According to LAK on r2SCAN geometries, an O atom (bonded to 1 In, 2 Ga and 1 Zn; 3.99 Å from the defect) at interstitial H (charge +1; as a hydroxyl; nearest metals Zn at 2.2 Å, Zn at 2.4 Å, In at 2.6 Å, Zn at 2.6 Å and Ga at 2.9 Å) in amorphous In-Ga-Zn oxide (In:Ga:Zn = 1:3:2) (remark: such values missed their lab check; a learned potential made the glass; the sign means little, as η is near 1) has a C_Q(¹⁷O) of -2.01 MHz.

According to HSE06 on r2SCAN geometries, an O atom (bonded to 4 In; 3.10 Å from the defect) at interstitial H (charge -1; as a hydroxyl; nearest metals Zn at 2.2 Å, In at 2.3 Å, In at 2.6 Å, In at 2.8 Å and In at 3.4 Å) in amorphous In-Zn oxide (In:Zn = 5:1) (remark: such values missed their lab check; a learned potential made the glass; it may ionize in a larger cell; metals trap two of the electrons, and in HSE06 such forms are almost never as stable as charge +1) has a C_Q(¹⁷O) of 2.06 MHz.

According to HSE06 on r2SCAN geometries, an O atom (bonded to 3 Ga at 1.90 to 1.98 Å) in am-Ga2O3 (non-defective cell, melt-quench realization 8) (remark: such values missed their lab check; a learned potential made the glass) has a C_Q(¹⁷O) of 5.61 MHz.

At the LAK on r2SCAN geometries level, an O atom (bonded to 4 Zn; 3.79 Å from the defect) at interstitial H (charge -1; as a hydroxyl; nearest metals Zn at 2.5 Å, Zn at 2.6 Å, Zn at 2.6 Å, In at 2.7 Å and In at 2.7 Å) in amorphous indium-zinc oxide (1:2 In:Zn) (remark: such values missed their lab check; a learned potential made the glass; it may ionize in a larger cell; metals trap two of the electrons, and in HSE06 such forms are almost never as stable as charge +1; includes a lasting rearrangement of the glass; the sign means little, as η is near 1) shows a C_Q(¹⁷O) of 2.48 MHz.

According to DFT-r2SCAN, an O atom (bonded to 2 Ga and 1 Zn; 2.62 Å from the defect) at an O vacancy holding one H (charge -1; as H on metal; the missing O was bonded to 2 Ga and 1 Zn; nearest metals Ga at 1.4 Å, Zn at 1.8 Å, Ga at 2.2 Å, Ga at 3.1 Å and Ga at 3.2 Å) in amorphous gallium-zinc oxide (2:1 Ga:Zn) (remark: such values missed their lab check; a learned potential made the glass; metals trap two of the electrons) has a C_Q(¹⁷O) of 4.39 MHz and an asymmetry ηQ of the quadrupole coupling tensor of 0.52.

According to HSE06 on r2SCAN geometries, an O atom (bonded to 2 In and 1 Zn; 3.30 Å from the defect) at interstitial H (charge -1; as H on metal; nearest metals In at 1.8 Å, In at 1.9 Å, In at 3.1 Å, In at 3.3 Å and Ga at 3.4 Å) in amorphous oxide with a metal composition of In:Ga:Zn = 3:1:1 (remark: such values missed their lab check; a learned potential made the glass; usually not the lowest form at this charge) has a C_Q(¹⁷O) of 3.52 MHz.

According to LAK on r2SCAN geometries, an O atom (bonded to 4 In; 3.15 Å from the defect) at an O vacancy (charge 0; the missing O was bonded to 3 In; nearest metals In at 1.7 Å, In at 2.1 Å, In at 3.4 Å, In at 3.6 Å and In at 3.8 Å) in amorphous indium-zinc oxide (2:1 In:Zn) (remark: such values missed their lab check; a learned potential made the glass; it may ionize in a larger cell) has a C_Q(¹⁷O) of 2.99 MHz.

At the HSE06 on r2SCAN geometries level, an O atom (bonded to 1 Ga and 2 Zn; 3.81 Å from the defect) at interstitial H (charge +1; as a hydroxyl; nearest metals Ga at 2.4 Å, Zn at 2.6 Å, Ga at 3.2 Å, Zn at 3.4 Å and Zn at 3.6 Å) in amorphous gallium-zinc oxide (1:1 Ga:Zn) (remark: such values missed their lab check; a learned potential made the glass; includes a lasting rearrangement of the glass) shows a C_Q(¹⁷O) of 5.28 MHz.

At the DFT-r2SCAN level, an O atom (bonded to 4 Zn; 3.19 Å from the defect) at an O vacancy holding two H (charge +2; as one H on metal and a hydroxyl; the missing O was bonded to 2 In and 2 Zn; nearest metals Zn at 1.9 Å, Zn at 1.9 Å, In at 2.6 Å, In at 2.9 Å and Zn at 3.3 Å) in amorphous In-Zn oxide (In:Zn = 1:5) (remark: such values missed their lab check; a learned potential made the glass) shows a C_Q(¹⁷O) of -1.04 MHz and an asymmetry ηQ of the quadrupole coupling tensor of 0.48.

At the LAK on r2SCAN geometries level, an O atom (bonded to 3 Ga; 3.65 Å from the defect) at interstitial H (charge -1; as H on metal; nearest metals Ga at 1.5 Å, Ga at 2.7 Å, Ga at 2.9 Å, In at 3.2 Å and Ga at 3.3 Å) in amorphous indium-gallium oxide (1:5 In:Ga) (remark: such values missed their lab check; a learned potential made the glass; usually not the lowest form at this charge; includes a lasting rearrangement of the glass) shows a C_Q(¹⁷O) of 5.39 MHz.

At the HSE06 on r2SCAN geometries level, an O atom (of a hydroxyl; neighbours In at 2.25 Å (which has 5 O), In at 2.28 Å (6 O), In at 2.36 Å (7 O); H at 1.013 Å; 1.01 Å from the defect) at interstitial H (charge -1; as a hydroxyl; nearest metals In at 2.5 Å, In at 2.5 Å, In at 2.6 Å, In at 2.8 Å and In at 3.2 Å) in amorphous indium-gallium oxide (3:1 In:Ga) (remark: such values missed their lab check; a learned potential made the glass; metals trap two of the electrons, and in HSE06 such forms are almost never as stable as charge +1; includes a lasting rearrangement of the glass; the sign means little, as η is near 1) shows a C_Q(¹⁷O) of -3.61 MHz and an asymmetry ηQ of the quadrupole coupling tensor of 0.97.

According to DFT-r2SCAN, an O atom (bonded to 1 In, 1 Ga and 1 Zn; 2.67 Å from the defect) at an O vacancy with one H 2.2 Å away (charge -1; as H on metal; the missing O was bonded to 2 Ga and 1 Zn; the metals nearest to the vacant site are Ga at 1.6 Å, Zn at 1.7 Å, Ga at 2.7 Å, Zn at 3.1 Å and Zn at 3.2 Å) in amorphous oxide with a metal composition of In:Ga:Zn = 1:1:2 (remark: such values missed their lab check; a learned potential made the glass; metals trap two of the electrons, and in HSE06 such forms are almost never as stable as charge +1; includes a lasting rearrangement of the glass) has a C_Q(¹⁷O) of 4.17 MHz and an asymmetry ηQ of the quadrupole coupling tensor of 0.61.

At the HSE06 on r2SCAN geometries level, an O atom (bonded to 2 In, 1 Ga and 1 Zn; 3.19 Å from the defect) at an O vacancy holding one H (charge +1; as H on metal; the missing O was bonded to 1 In, 1 Ga and 1 Zn; nearest metals Ga at 1.9 Å, Zn at 2.2 Å, Zn at 2.7 Å, In at 3.0 Å and Ga at 3.7 Å) in amorphous oxide with a metal composition of In:Ga:Zn = 2:1:2 (remark: such values missed their lab check; a learned potential made the glass) shows a C_Q(¹⁷O) of -2.40 MHz.

According to HSE06 on r2SCAN geometries, an O atom (bonded to 2 In and 2 Zn; 3.61 Å from the defect) at an O vacancy with one H 2.0 Å away (charge -1; as H on metal; the missing O was bonded to 1 In and 3 Zn; the metals nearest to the vacant site are In at 1.6 Å, Zn at 1.9 Å, Zn at 2.1 Å, Zn at 2.6 Å and Zn at 3.3 Å) in amorphous indium-zinc oxide (1:1 In:Zn) (remark: such values missed their lab check; a learned potential made the glass; it may ionize in a larger cell; metals trap two of the electrons, and in HSE06 such forms are almost never as stable as charge +1) has a C_Q(¹⁷O) of 3.83 MHz.

At the HSE06 on r2SCAN geometries level, an O atom (bonded to 3 Ga; 3.59 Å from the defect) at interstitial H (charge +1; as a hydroxyl; nearest metals Ga at 2.4 Å, Zn at 2.5 Å, Ga at 3.1 Å, Ga at 3.2 Å and Ga at 3.3 Å) in amorphous oxide with a metal composition of In:Ga:Zn = 1:4:1 (remark: such values missed their lab check; a learned potential made the glass; includes a lasting rearrangement of the glass) shows a C_Q(¹⁷O) of 5.03 MHz.

At the LAK on r2SCAN geometries level, an O atom (bonded to 1 In and 2 Ga; 2.63 Å from the defect) at an O vacancy (charge +2; the missing O was bonded to 2 In and 1 Ga; nearest metals In at 1.7 Å, Ga at 2.1 Å, In at 2.5 Å, Ga at 2.8 Å and Zn at 3.0 Å) in amorphous oxide with a metal composition of In:Ga:Zn = 2:3:1 (remark: such values missed their lab check; a learned potential made the glass; includes a lasting rearrangement of the glass) shows a C_Q(¹⁷O) of 5.19 MHz.

At the HSE06 on r2SCAN geometries level, an O atom (bonded to 1 In and 3 Zn at 1.97 to 2.08 Å) in amorphous InGaZnO4 (cooled at 3 K/ps) (defect-free, quenched sample 6) (remark: such values missed their lab check; a learned potential made the glass) shows a C_Q(¹⁷O) of -2.69 MHz.

According to DFT-r2SCAN, an O atom (bonded to 1 In and 2 Ga; to 2 In and 2 Ga without the defect; 1.53 Å from the defect) at interstitial H (charge -1; as a hydroxyl; nearest metals Ga at 2.3 Å, In at 2.3 Å, In at 2.6 Å, In at 2.9 Å and Ga at 2.9 Å) in amorphous oxide with a metal composition of In:Ga:Zn = 3:2:1 (remark: such values missed their lab check; a learned potential made the glass; it may ionize in a larger cell; metals trap two of the electrons, and in HSE06 such forms are almost never as stable as charge +1) has a C_Q(¹⁷O) of -4.65 MHz and an asymmetry ηQ of the quadrupole coupling tensor of 0.56.

According to LAK on r2SCAN geometries, an O atom (bonded to 3 In; 2.90 Å from the defect) at an O vacancy holding one H (charge +1; as H on metal; the missing O was bonded to 2 In and 1 Ga; nearest metals Ga at 1.9 Å, In at 2.3 Å, In at 2.6 Å, In at 3.2 Å and In at 3.4 Å) in amorphous In-Ga oxide (In:Ga = 2:1) (remark: such values missed their lab check; a learned potential made the glass) has a C_Q(¹⁷O) of 3.91 MHz.

According to HSE06 on r2SCAN geometries, an O atom (bonded to 4 In at 2.17 to 2.23 Å) in amorphous oxide with a metal composition of In:Ga:Zn = 10:1:1 (non-defective cell, melt-quench realization 7) (remark: such values missed their lab check; a learned potential made the glass) has a C_Q(¹⁷O) of 2.53 MHz.

According to HSE06 on r2SCAN geometries, an O atom (bonded to 4 In; 2.72 Å from the defect) at an O vacancy (charge 0; the missing O was bonded to 4 In; nearest metals In at 1.7 Å, In at 2.2 Å, In at 2.3 Å, In at 2.6 Å and In at 3.8 Å) in am-In2O3 (remark: such values missed their lab check; a learned potential made the glass; it may ionize in a larger cell; includes a lasting rearrangement of the glass; the sign means little, as η is near 1) has a C_Q(¹⁷O) of 4.37 MHz.

According to DFT-r2SCAN, an O atom (bonded to 2 Ga and 2 Zn at 1.88 to 2.08 Å) in amorphous gallium-zinc oxide (5:1 Ga:Zn) (non-defective cell, melt-quench realization 8) (remark: such values missed their lab check; a learned potential made the glass) has a C_Q(¹⁷O) of -3.07 MHz and an asymmetry ηQ of the quadrupole coupling tensor of 0.72.

At the DFT-r2SCAN level, an O atom (bonded to 2 Ga and 2 Zn at 1.92 to 2.04 Å) in amorphous gallium-zinc oxide (1:2 Ga:Zn) (non-defective cell, melt-quench realization 6) (remark: such values missed their lab check; a learned potential made the glass) shows a C_Q(¹⁷O) of 1.64 MHz and an asymmetry ηQ of the quadrupole coupling tensor of 0.15.

According to DFT-r2SCAN, an O atom (bonded to 2 In and 1 Ga; to 2 In and 2 Ga without the defect; 3.59 Å from the defect) at interstitial H (charge +1; as a hydroxyl; nearest metals Ga at 2.4 Å, In at 2.8 Å, Ga at 2.8 Å, In at 3.0 Å and Ga at 3.1 Å) in amorphous indium-gallium oxide (1:2 In:Ga) (remark: such values missed their lab check; a learned potential made the glass) has a C_Q(¹⁷O) of 5.05 MHz and an asymmetry ηQ of the quadrupole coupling tensor of 0.66.